Calculated properties

SiO2 on Si(001) (model 2), Si atom (bonded to 5 O at 1.65 to 1.84 Å; 1.8 Å from the defect's centre; 2.3 Å into the amorphous SiO2 from the interface) at an O dangling bond (backed by one Si) (charge -1; 2.6 Å into the amorphous SiO2 from the interface) in a stack by HSE06 ΔSCF (remark: atoms' shifts narrowly missed their lab check; one small model of the interface; the frozen core made Si's shifts 12% too large in test molecules) => EB(Si 2p, with defect) − EB(Si 2p, same atom without defect) -1.30 eV